The (101) face of Ca1 Ni4 Sb2 (I4/mcm) (13.5 Å thick film) was studied in r2SCAN-L, where its density of states within about 0.2 eV of the Fermi level equals 0.739 states/eV per atom. Ta at the Hf position (12-fold site) in As2 Hf6 V1 (P31m) (substituted fraction x = 1/18) was studied in DFT-r2SCAN, where its substitution energy equals 0.13 eV. Within CAM-B3LYP, Pt at the Zr position in scheelite-type ZrGeO4 (substituted fraction x = 1/4) is found to have a computed widest gap near the Fermi level of 6.856 eV and a computed gap between filled and empty levels of 6.856 eV. Au1 Cl2 K1 (P63/mmc) was studied in WC, where its computed smallest direct gap equals 3.701 eV. Within DFT-PBEsol, Sc at the Ta position in Rh1 Ta2 V1 (P42/mmc) (substituted fraction x = 1/16) is found to have a substitution energy of 0.31 eV. Au9 Bi2 In3 Sb1 (R3) was studied in WC (remark: doubtful: it includes the strain energy of another functional's geometry), where its formation energy equals 0.02 eV per atom. Sr5CaSSe3Te2 (Cm) was studied in SG4, where its volume equals 30.7 Å³ per atom. Within DFT-PBEsol, a neutral Pt-on-In antisite in In2 Pt9 W1 (P4/mmm) (24-atom supercell, referenced to the pure elements) is found to have a formation energy of 1.66 eV. Within DFT-r2SCAN, Heusler TaCo2Al is found to have a volume of 13.0 Å³ per atom. ordered BaSe0.5Te0.5 (Pmmn) was studied in DFT-r2SCAN, where its bulk modulus equals 34 GPa. Within DFT-HSE06, Ge1 O6 W1 Zn1 (P-31c) is found to have a computed band gap of 3.77 eV. Within r2SCAN0, Pt at the Fe position in Fe1 La2 Li1 O6 (R-3) (substituted fraction x = 1/4) (remark: not the ground state; doubtful) is found to have a computed widest gap near the Fermi level of 2.111 eV.